Task: estimate the r²SCAN result for substitutional Co on the Si sublattice at the Σ5 (310)/[001] STGB in fluorite CoSi2 (substituting on the most compressed Si site, one antisite atom per 0.89 nm²) (remark: not checked against measurements; the antisite atom relaxes over 1 Å off that site).
Answer: segregation energy relative to a substitutional site in bulk CoSi2 (negative = favorable segregation) 0.32 eV